Calculated properties

α-ThSi2-type LaSi2 (space group I41/amd) (temperature: 1200) was studied in PET-MAD, where its difference between the highest and lowest coefficients of linear thermal expansion along the lattice axes over 300–1200 K, from molecular dynamics with a universal machine-learning interatomic potential equals 12.9 ppm/°C.
Ba2Sc2O5 (space group P4/mmm) (temperature: 1200) was studied in PET-MAD, where its difference between the highest and lowest coefficients of linear thermal expansion along the lattice axes over 300–1200 K, from molecular dynamics with a universal machine-learning interatomic potential equals 6.4 ppm/°C.